cubic Ta6PtGa [Pm-3, No. 200] / DFT (r2SCAN) / average QTAIM atomic volume of Ta 16.3 Å3 / average QTAIM atomic volume of Pt 22.7 Å3 / average QTAIM atomic volume of Ga 16.9 Å3
monoclinic Fe2Pd8As [C2/m, No. 12] / DFT (r2SCAN) / average QTAIM atomic volume of Fe 10.6 Å3 / average QTAIM atomic volume of Pd 15.7 Å3 / average QTAIM atomic volume of As 14.8 Å3
tetragonal Fe5Al4Si [P4/mmm, No. 123] / DFT (r2SCAN) / average QTAIM atomic volume of Fe 16.3 Å3 / average QTAIM atomic volume of Al 6.9 Å3 / average QTAIM atomic volume of Si 10.4 Å3
triclinic C8H15AlN4O8P2 [P-1, No. 2] / r²SCAN+rVV10 / average QTAIM atomic volume of Al 3.5 Å3 / average QTAIM atomic volume of C 9.6 Å3 / average QTAIM atomic volume of P 2.8 Å3 / average QTAIM atomic volume of O 17.7 Å3 / average QTAIM atomic volume of N 13.8 Å3 / average QTAIM atomic volume of H 4.6 Å3
tetragonal MoNi12Ga3 [P4/mmm, No. 123] / DFT (r2SCAN) / average QTAIM atomic volume of Mo 12.6 Å3 / average QTAIM atomic volume of Ni 11.1 Å3 / average QTAIM atomic volume of Ga 11.1 Å3
CsH2F3 [P212121] / DFT (r2SCAN) / average QTAIM atomic volume of Cs 36.3 Å3 / average QTAIM atomic volume of H 0.9 Å3 / average QTAIM atomic volume of F 18.7 Å3
Hf4CoAuP2 [Pm] / DFT (r2SCAN) / average QTAIM atomic volume of Hf 14.1 Å3 / average QTAIM atomic volume of Co 17.5 Å3 / average QTAIM atomic volume of Au 24.1 Å3 / average QTAIM atomic volume of P 19.8 Å3
hexagonal Pb5(PO4)3Cl [P6_3/m, No. 176] / DFT (r2SCAN) / average QTAIM atomic volume of Pb 21.0 Å3 / average QTAIM atomic volume of P 2.9 Å3 / average QTAIM atomic volume of O 15.0 Å3 / average QTAIM atomic volume of Cl 25.8 Å3
orthorhombic In(NH3)F3 [Aem2, No. 39] / r²SCAN+rVV10 / average QTAIM atomic volume of In 11.3 Å3 / average QTAIM atomic volume of N 15.5 Å3 / average QTAIM atomic volume of H 3.0 Å3 / average QTAIM atomic volume of F 16.3 Å3
monoclinic ZrNbCo2 [P2_1/m, No. 11] / DFT (r2SCAN) / average QTAIM atomic volume of Zr 14.1 Å3 / average QTAIM atomic volume of Nb 14.8 Å3 / average QTAIM atomic volume of Co 16.2 Å3
Y2Zr4Ga3C3 [C2/c] / DFT (r2SCAN) / average QTAIM atomic volume of Y 16.2 Å3 / average QTAIM atomic volume of Zr 14.0 Å3 / average QTAIM atomic volume of Ga 26.0 Å3 / average QTAIM atomic volume of C 15.8 Å3
monoclinic Rb3ScCr2Se6 [C2/m, No. 12] / r²SCAN+rVV10 / average QTAIM atomic volume of Rb 26.4 Å3 / average QTAIM atomic volume of Sc 10.8 Å3 / average QTAIM atomic volume of Cr 11.2 Å3 / average QTAIM atomic volume of Se 31.8 Å3
monoclinic PtCOI2 [C2/c, No. 15] / r²SCAN+rVV10 / average QTAIM atomic volume of Pt 23.1 Å3 / average QTAIM atomic volume of C 9.5 Å3 / average QTAIM atomic volume of O 20.5 Å3 / average QTAIM atomic volume of I 43.5 Å3
Ge / DFT (r2SCAN) / average QTAIM atomic volume of Ge 22.8 Å3
cubic Gd3ScO [Pm-3m, No. 221] / DFT (r2SCAN) / average QTAIM atomic volume of Gd 27.2 Å3 / average QTAIM atomic volume of Sc 24.8 Å3 / average QTAIM atomic volume of O 12.7 Å3
monoclinic Yb2GeS4 [P2_1/m, No. 11] / DFT (r2SCAN) / average QTAIM atomic volume of Yb 16.5 Å3 / average QTAIM atomic volume of Ge 12.1 Å3 / average QTAIM atomic volume of S 27.8 Å3
cubic ZrCu2Cd [Fm-3m, No. 225] / DFT (r2SCAN) / average QTAIM atomic volume of Zr 14.5 Å3 / average QTAIM atomic volume of Cu 15.7 Å3 / average QTAIM atomic volume of Cd 18.1 Å3
triclinic K4PoO4 [P-1, No. 2] / DFT (r2SCAN) / average QTAIM atomic volume of K 21.5 Å3 / average QTAIM atomic volume of Po 25.9 Å3 / average QTAIM atomic volume of O 19.7 Å3
hexagonal Mg3MnN3 [P6_3/mmc, No. 194] / DFT (r2SCAN) / average QTAIM atomic volume of Mg 5.5 Å3 / average QTAIM atomic volume of Mn 16.1 Å3 / average QTAIM atomic volume of N 18.4 Å3
orthorhombic Sm2(CN2)NCl [Cmmm, No. 65] / DFT (r2SCAN) / average QTAIM atomic volume of Sm 17.0 Å3 / average QTAIM atomic volume of C 6.3 Å3 / average QTAIM atomic volume of N 15.8 Å3 / average QTAIM atomic volume of Cl 28.4 Å3
rhombohedral ZrS2 [R-3m, No. 166] / r²SCAN+rVV10 / average QTAIM atomic volume of Zr 12.3 Å3 / average QTAIM atomic volume of S 29.0 Å3
trigonal Sr3Ta2VO9 [P-3m1, No. 164] / r²SCAN+U / average QTAIM atomic volume of Sr 16.4 Å3 / average QTAIM atomic volume of Ta 8.9 Å3 / average QTAIM atomic volume of V 8.6 Å3 / average QTAIM atomic volume of O 13.1 Å3
monoclinic Nb3CSe3 [P2_1/m, No. 11] / DFT (r2SCAN) / average QTAIM atomic volume of Nb 13.1 Å3 / average QTAIM atomic volume of C 12.0 Å3 / average QTAIM atomic volume of Se 25.0 Å3
tetragonal Ni7Si2Sb [I4/mmm, No. 139] / DFT (r2SCAN) / average QTAIM atomic volume of Ni 12.1 Å3 / average QTAIM atomic volume of Si 10.8 Å3 / average QTAIM atomic volume of Sb 16.6 Å3
triclinic La5MgRe3O16 [P-1, No. 2] / DFT (r2SCAN) / average QTAIM atomic volume of La 17.7 Å3 / average QTAIM atomic volume of Mg 4.5 Å3 / average QTAIM atomic volume of Re 9.8 Å3 / average QTAIM atomic volume of O 12.5 Å3
monoclinic Ba3CuTa2O9 [C2/m, No. 12] / r²SCAN+U / average QTAIM atomic volume of Ba 21.4 Å3 / average QTAIM atomic volume of Cu 9.2 Å3 / average QTAIM atomic volume of Ta 9.0 Å3 / average QTAIM atomic volume of O 12.8 Å3
monoclinic BaSe2S [Cc, No. 9] / r²SCAN+rVV10 / average QTAIM atomic volume of Ba 29.1 Å3 / average QTAIM atomic volume of Se 34.4 Å3 / average QTAIM atomic volume of S 30.1 Å3
monoclinic Ba6RhP2Br3 [C2/m, No. 12] / r²SCAN+rVV10 / average QTAIM atomic volume of Ba 29.6 Å3 / average QTAIM atomic volume of Rh 38.6 Å3 / average QTAIM atomic volume of P 42.1 Å3 / average QTAIM atomic volume of Br 43.2 Å3
KAgSeO4 [P31c] / DFT (r2SCAN) / average QTAIM atomic volume of K 21.2 Å3 / average QTAIM atomic volume of Ag 22.7 Å3 / average QTAIM atomic volume of Se 8.5 Å3 / average QTAIM atomic volume of O 17.0 Å3
MgGa9Al2 [P6/mmm] / DFT (r2SCAN) / average QTAIM atomic volume of Mg 7.9 Å3 / average QTAIM atomic volume of Ga 19.9 Å3 / average QTAIM atomic volume of Al 13.4 Å3
hexagonal Mg3NiPt2In3 [P-62m, No. 189] / DFT (r2SCAN) / average QTAIM atomic volume of Mg 6.0 Å3 / average QTAIM atomic volume of Ni 18.0 Å3 / average QTAIM atomic volume of Pt 30.3 Å3 / average QTAIM atomic volume of In 21.7 Å3
triclinic C30H38O6 [P-1, No. 2] / r²SCAN+rVV10 / average QTAIM atomic volume of C 9.1 Å3 / average QTAIM atomic volume of H 6.5 Å3 / average QTAIM atomic volume of O 15.8 Å3